Calculated properties

## orthorhombic BaMgS₂ in Cmcm
HSE06 results
calculated energy band gap: 3.24 eV